First-principles data

Calculations on Mo(CO)₂(NO)* → Mo(CO)(NO)* + CO* on Mo(111) with RPBE//rev-vdW-DF2 (remark: this method puts whole depositions too far uphill) yield an energy of reaction with all species adsorbed separately of -0.26 eV.
Calculations on the surface reaction CH₂CC(ads) → CH₂C(ads) + C(ads) on Mo/N-terminated β-Mo₂N(001) with optB88-vdW//rev-vdW-DF2 (remark: not checked against measurements; the program warned about an electronic state) yield an energy of reaction with all species adsorbed separately of -0.64 eV.
Calculations on H loss from Ta(NH₂)Cl₄* to give Ta(NH)Cl₄* and H* on the N-terminated (101̄1) facet of epsilon-TaN with RPBE//rev-vdW-DF2 (remark: this method puts whole depositions too far uphill; a bond is so stretched that an adsorbate may be little more than its pieces) yield an energy of reaction with all species adsorbed separately of -1.15 eV.
With r²SCAN+rVV10, we obtain for the reaction [C6H13S]* + MoO2Cl2 → Cl* + [C6H13S]MoO2Cl at a full inhibitor layer of hexanethiol (bound by HexSH → C6H13S* + ½ H2; 5.6 per nm²) on bare TiN(100) (1.78 nm² cell) (remark: not checked against measurements; other bonds change too) a ΔE_r for non-interacting reactants going to non-interacting products of 1.37 eV.
Calculations on the elementary step CCCC* → CCC* + C* on the silicon-terminated (011) surface of IrSi (indexed with b < a < c) with rev-vdW-DF2 (remark: not checked against measurements) yield an energy of reaction with all species adsorbed separately of 0.95 eV.
With optB88-vdW//rev-vdW-DF2, we obtain for the reaction Ni(CH2CHCH2)(Cp)* + H* → Ni(Cp)* + CH3CHCH2* on Ni-terminated δ-Ni2Si(100) (axes b < a < c) (remark: this method puts whole depositions too far uphill) an energy of reaction with all species adsorbed separately of -0.79 eV.
Calculations on the ligand transfer F* + GaCl3 → Cl* + GaFCl2, which hands Cl to a top Ga atom (originally bonded to 3 F and 2 O) on fluorinated β-Ga₂O₃(010), θ(F) = 11.6 nm⁻² (1.37 nm² surface cell) with RPBE//r²SCAN+rVV10 (remark: not checked against measurements; the ligand ends on another atom; the surface is metastable, as it has a lower form) yield an energy change of reaction, separated reactants to products after desorption of 0.12 eV and a ΔE_des of the gaseous product of 0.24 eV.
Calculations on the reaction cyclo[C(CHCH3)CHCHCHCH]* + O* → cyclo[C(CHCH2)CHCHCHCH]* + OH* on Ir(211) with r²SCAN+rVV10//rev-vdW-DF2 (remark: not checked against measurements) yield an energy of reaction with all species adsorbed separately of -0.36 eV.